When the Pt interstitial in 3R-MoS2 is calculated with HSE06, the dNN(Pt–S) at q = 0 is 2.16 Å.